First-principles data

r2SCAN+rVV10 predicts that MgCd₂ZnTe₄ (I4̄) has a me* of 0.14 m_0.
r2SCAN predicts that Sr₂Zn₄Ga (P2₁/m) has a maximum ρλ over the transport axes of 23.9 ×10⁻¹⁶ Ω m².
r2SCAN predicts that Ni₆Co₃S₈ (Imm2) has a formation energy from the elements of -0.46 eV per atom.
r2SCAN gives Sb₂(PO₄)₃ (R3̄) an E_hull of 35 meV atom⁻¹, a cohesive energy of 4.87 eV per atom, a crystallographic density Dx of 3.81 g cm⁻³ and a formation energy with SOC of -1.967 eV per atom.